crystal	system	functional	remark	(+3/+2) charge transition level above the VBM of amorphous InGaZn₄O₇ [eV]	(+2/+1) charge transition level above the VBM of amorphous InGaZn₄O₇ [eV]
N on O's site near the interface of amorphous Al2O3 on amorphous InGaZn4O7	2.2 Å into the amorphous InGaZn4O7 from interface 1, at a site bonded to 4 Zn	TASK	one site in one model; a metastable level in HSE06; the glass itself may hold the carrier; includes a wider rearrangement of the stack; not converged with the cell's size; the same calculation in HSE06 missed its lab check	0.87	0.22